{"formula": "La₂Cu₃As₃ (lanthanum copper arsenide)", "sg": "P6₃22, no. 182", "case": "(101̄1) surface", "xc": "r2SCAN meta-GGA", "surface energy [J m⁻²]": 0.74}
{"formula": "BaNi₁₂B₆ (barium nickel boride)", "sg": "R3̄m, no. 166", "xc": "r2SCAN meta-GGA", "heat of formation [eV atom⁻¹]": -0.32}
{"formula": "Ba₂Pd₂In intermetallic", "sg": "Fdd2, no. 43", "case": "(111) surface", "xc": "r2SCAN meta-GGA", "surface energy [J m⁻²]": 0.59}
{"formula": "Sr₂PdAs₂ (strontium palladium arsenide)", "sg": "Immm, no. 71", "xc": "r2SCAN meta-GGA", "volume per atom [Å^3/atom]": 25.0}
{"formula": "GaCl2", "sg": "Pnna", "case": "(001) surface, against: Si", "xc": "band alignment (HSE06, as a correction to r²SCAN+rVV10)", "CBO vs Si (HSE06, most stable facet) [eV]": 1.28, "hole barrier height from Si (HSE06, most stable facet) [eV]": 2.13, "lowest barrier to carrier injection from silicon with the HSE06 hybrid functional [eV]": 1.28}
{"formula": "Zr₆CCl₁₂", "sg": "R3̄, no. 148", "xc": "r²SCAN+rVV10", "volume per atom [Å^3/atom]": 22.5}
{"formula": "Ni4Si3", "sg": "Immm", "xc": "r2SCAN meta-GGA", "net magnetic moment μ [μ_B/atom]": 0.00}
{"formula": "NaZn₃AlS₅ (sodium zinc aluminum sulfide)", "sg": "Cmc2₁, no. 36", "xc": "r²SCAN+rVV10", "net magnetic moment μ [μ_B/atom]": 0.00}